Calculated properties

At the PET-OMAD-S (machine-learned potential) level, W2Rh9Zn (P4/mmm) shows a single-crystal elastic constant C44 of 171.4 GPa and a ν (Hill average) of 0.269. At the SevenNet-0 (machine-learned potential) level, Mg3Zr2 (R-3m) shows a single-crystal elastic constant C44 of 12.79 GPa and a ν (Hill average) of 0.377.